{"compound": "LaRu2Al2B", "space_group": "No. 123", "method": "r²SCAN", "shear modulus [GPa]": 99, "Young's modulus [GPa]": 240}
{"compound": "alumotantite (AlTaO4)", "method": "r²SCAN+rVV10", "shear modulus [GPa]": 144, "Young's modulus [GPa]": 366}
{"compound": "Ca10AlTi8NbSi10O50", "space_group": "No. 2", "method": "r²SCAN+U", "shear modulus [GPa]": 75, "Young's modulus [GPa]": 189}
{"compound": "BaCr2O4", "space_group": "Pmmn", "method": "r²SCAN", "shear modulus [GPa]": 50, "Young's modulus [GPa]": 134}
{"compound": "Eu2SiO4", "space_group": "No. 14", "method": "r²SCAN", "shear modulus [GPa]": 48, "Young's modulus [GPa]": 122}
{"compound": "Ti2CuSi2", "space_group": "C2/m", "method": "r²SCAN", "shear modulus [GPa]": 86, "Young's modulus [GPa]": 219}
{"compound": "AgPb11Sn4Te16", "space_group": "No. 139", "method": "GGA-PBEsol", "shear modulus [GPa]": 21, "Young's modulus [GPa]": 55}
{"compound": "NaLi23Mn4Cl32", "space_group": "No. 12", "method": "r²SCAN+U", "shear modulus [GPa]": 19, "Young's modulus [GPa]": 48}